First-principles data

Calculations on Pb2TeBr2 [R-3m] with SCAN+rVV10 yield an electron band mass of 0.23 mₑ.
With HSE03, we obtain for Pb3ZnSeTe3 [Pm] an electron band mass of 0.28 mₑ.
Calculations on Ba2SrPbTe4 [P2/m] with DFT-r2SCAN (remark: doubtful) yield an electron band mass of 0.41 mₑ.
Calculations on AlAsSnSe [P3m1] with DFT-PBEsol yield an electron band mass of 0.13 mₑ.